{"compound": "the reaction CH3CO* → CH3C* + O* on Ir(100)", "method": "harmonic transition-state theory on optB88-vdW//rev-vdW-DF2", "remark": "the same calculation in rev-vdW-DF2 missed its lab check on barriers", "log10(k_1/s⁻¹), forward step, T = 200 °C": 7.7, "log10(k_1/s⁻¹), forward step, T = 300 °C": 8.7, "log10(k_1/s⁻¹), forward step, T = 400 °C": 9.4, "common logarithm of the rate constant of the back reaction in s⁻¹ per site, at 300 °C and unit coverages": 6.8}